Calculated properties

DFT-PBEsol run on MgTiPd2 in Fm-3m, No. 225 finished: N(E) within ~0.2 eV of EF = 0.829 states/eV per atom, mean Fermi velocity ⟨vF⟩ = 3.849 10⁵ m/s, direction-averaged ωp = 4.650 eV, direction-averaged resistivity scaling figure of merit (ρ0λ) = 9.137 10⁻¹⁶ Ω m²
vdW-DF-C09 run on CdZnTe2 in P-4m2 finished: enthalpy of formation = -0.3 eV per atom